DFT results

| Crystal | Symmetry | Theory | Mean on site force constant (Sr) [N/m] | Mean on site force constant (Ce) [N/m] | Mean on site force constant (I) [N/m] |
|---|---|---|---|---|---|
| SrCeI4 | C2/c | r²SCAN+U | 39 | 79 | 44 |